Within r2SCAN+rVV10, an O dangling bond (backed by three Hf) with added H near the interface of amorphous HfO2 on monolayer WS2 (1.5 Å deep in a-HfO$_{2}$, measured from interface 2) (remark: one site in one model; a lower structure may be missing; not checked against measurements) is found to have a passivation reaction energy (negative if exothermic) exchanging atoms with H$_{2}$ molecules at a Fermi level at mid-gap of monolayer WS$_{2}$ of -1.38 eV. A Si atom (bonded to 1 P at 2.29 Å and 3 Si at 2.33 to 2.36 Å; bonded to the added P; 2.5 Å into the Si from the interface) at a Si dangling bond (backed by two Si and one O) with P in place of the Si (charge 0; 1.1 Å into the Si from the interface) in a stack of Si(001)–SiO$_{2}$ interface was studied in HSE06 ΔSCF (remark: atoms' shifts narrowly missed their lab check; one small model of the interface; the frozen core made Si's shifts 12% too large in test molecules), where its Si 2p binding energy shift with respect to the same atom without the defect equals 0.28 eV. Within r2SCAN, In2O3 (Ia-3) with Ce on 3.12% of the In sites (9.5×10²⁰ cm⁻³) (periodic array of neutral dopants, site beside 6 O, at the undoped r2SCAN lattice, site symmetry 2, no spin-orbit coupling) (remark: not checked against measurements; another form is close in energy, and other methods may prefer it; dopant states pin the Fermi level, so the carrier count is an estimate) is found to have a mean energy of the lowest majority-spin Ce f level in the conduction band (above the valence band edge) of 2.54 eV, a bottom of the lowest majority-spin Ce f level in the conduction band (above the valence band edge) of 2.53 eV, a top of the lowest majority-spin Ce f level in the conduction band (above the valence band edge) of 2.54 eV, a filling of the lowest majority-spin Ce f level in the conduction band of 48 % and a share on Ce of the lowest majority-spin Ce f level in the conduction band of 98 %. A Zn atom (bonded to 4 O at 1.92 to 2.04 Å) (the 3rd highest in coupling of 3 such) in a-In–Ga–Zn–O with cation ratio In:Ga:Zn = 5:1:3 (no defects, quench #5) was studied in r2SCAN (remark: such values missed their lab check; a learned potential made the glass), where its ⁶⁷Zn quadrupolar coupling constant C_Q equals -20.8 MHz and its quadrupolar asymmetry equals 0.34. The recoil ejection of SiHBr2 from the surface of initially bare Si(100), with buckled dimers (p(2×2)), then modified (added HBr: 6.8 per nm²) (kick along the outward normal to the group SiHBr2 as a whole, which has 1 Si-Si bond to the surface and whose Si lies 1.29 Å below the highest atom, 1.18 nm² cell at 0 K) was studied in r2SCAN (remark: this method missed its lab check on differences between elements' cohesive energies), where its energy to remove a neutral SiHBr$_{2}$ fragment to infinity without any relaxation equals 2.68 eV. The point defect Ir$_{Zn}$ in MgZnO$_{2}$ (Pmc2$_{1}$) (chemically ordered alloy) was studied in r2SCAN (remark: the spin is unsure), where its on-site magnetic moment of Ir in the 0 charge state, integrated over the PAW sphere equals 2.10 μB. the bimolecular gas-phase exchange TaH(CH$_{3}$)$_{3}$Cl + AlH$_{3}$ → TaH$_{2}$(CH$_{3}$)$_{3}$ + AlH$_{2}$Cl was studied in PW6B95-D3(BJ)//ωB97X-D3(BJ) (remark: not checked against measurements), where its H(products) − H(reactants) at 298 K equals 17.0 kJ/mol. The point defect Ca$_{Sc}$ in cubic scandia (8a site, 6-fold coordinated by O, average neighbour distance 2.12 Å, at the chemical potentials giving the lowest formation energy, μ_Ca = -5.43 eV and μ_Sc = -8.01 eV referenced to the elements) was studied in r2SCAN with HSE06 band edges (remark: not checked against measurements), where its charge-state +1 formation energy (E$_{F}$ at the VB maximum) equals 1.38 eV, its charge-state -1 formation energy (E$_{F}$ at the VB maximum) equals 2.81 eV and its formation energy with the Fermi level at midgap equals -0.04 eV. The band of the symmetric C-H stretch of CH3 bonded to Si (the lower in wavenumber of 2 such; one mode per cell) at the reacting site after the step O-H* + HfCl4 → O-HfCl3* + HCl on α-cristobalite SiO$_{2}$(101) surface with 2.4 trimethylsiloxy and 2.4 OH groups per nm² (simulation cell of 1.6 nm²) was studied in r2SCAN+rVV10 (remark: not checked against measurements; one of several forms of this termination; the product may have lower forms), where its infrared intensity I$_{⊥}$ (per cell, field perpendicular to the surface plane) equals 0.3 km/mol. Within PBEsol on rescaled r2SCAN geometries, cleavage along the (100) plane of aluminum phosphide (AlP) (F$\bar{4}$3m) (fracture surfaces ending in Al and P layers respectively, originally 1.37 Å apart) (remark: not checked against measurements; may be of another magnetic state; may depend on the slab's thickness) is found to have a Griffith work of fracture after relaxation in a 1×1 in-plane cell (both fracture surfaces together) of 5.06 J/m2 and an ideal work of separation W$_{sep}$ to create two unrelaxed surfaces of 5.08 J/m2. Within r2SCAN+rVV10 on rev-vdW-DF2 geometries, an ordered monolayer of the phosphonic acid C10H6F17O3P (R-PO(OH)2 → RPO3H* + ½ H2, R = 1H,1H,2H,2H-perfluorodecyl) on bare Ti(0001) (2.69 molecules per nm², 1 per cell) (remark: not checked against measurements; r2SCAN+rVV10's magnetism here may be an artefact; a packing that reacted further is lower, so the layer may not last; without spin, though the layer may be magnetic) is found to have a grafting energy per molecule from the vapour onto the ungrafted surface (favourable when negative) of -5.40 eV. Within harmonic transition-state theory on optB88-vdW//rev-vdW-DF2, the reaction H2* + Cl* → HCl* + H* on Si-terminated CoSi2(111) precovered with 9.9 Cl per nm² (A = 1.12 nm²) (remark: the same calculation in rev-vdW-DF2 missed its lab check on clean surfaces' barriers; the surface itself rearranges; the layer rearranges into a lower form than its reference; the layer has a lower arrangement that the search missed; the barrier may be too high, as the path starts above the reactants' lowest state; may include a further rebuilding of the surface) is found to have a log10 of the forward rate coefficient in s⁻¹ per surface site at 200 °C, for unit coverages of the reactants of -16.8, a log10 of the forward rate coefficient in s⁻¹ per surface site at 300 °C, for unit coverages of the reactants of -12.1, a log10 of the forward rate coefficient in s⁻¹ per surface site at 400 °C, for unit coverages of the reactants of -8.8 and a base-10 logarithm of the per-site reverse rate constant in s⁻¹ at 300 °C and unit coverages of -11.4. Within HSE06 on r2SCAN+rVV10 geometries, ZnO in the flat-layer P6_3/mmc-type hexagonal structure (planarity imposed), cation sites 4.17% occupied by Y and 2.08% vacant for charge neutrality (cell and ions relaxed to zero stress, single Zn$_{45}$Y$_{2}$O$_{48}$ SQS cell) (remark: not checked against measurements) is found to have a VBM relative to wurtzite, aligned at the anions of -0.05 eV and a shift of the conduction band minimum from its wurtzite-phase value, referenced to the anions of 0.04 eV. Within binary-encounter-Bethe (BEB) theory on G0W0 levels//ωB97X-D3(BJ), gaseous SiFBr2 (name: dibromofluorosilyl radical) (remark: this method missed its lab check) is found to have a maximum total electron ionization cross section σ$_{max}$ of 12.0 Å². Within RPBE on rescaled r2SCAN geometries, an extra He atom in amorphous Ta2N (in one cell, at the highest saddle of the easiest endless path, with nearby atoms Ta 1.82, Ta 2.05, Ta 2.19 Å away, without zero-point energy) (remark: not checked against measurements; a most stable site has a host atom moved to another place, and a lower one may have been missed; one hop may have a higher saddle; for H in metallic glasses such barriers are mostly above the measured ones; a learned potential made the glass) is found to have a diffusion barrier of 2.71 eV. A B atom (bonded to 3 Cl, and to O of the surface) of intact adsorbed BCl3 on amorphous HfO$_{2}$ with 6.7 F atoms/nm² (at a coverage of 0.84/nm²) was studied in HSE06 ΔSCF on r2SCAN+rVV10 geometries (remark: its lab check passed, but had no case like this; one small patch, and a learned potential made the glass; the surface is metastable, as it has a lower form), where its B 1s binding energy (referenced to the vacuum level of the adsorbate-free surface, calibrated to one measured line) equals 198.53 eV.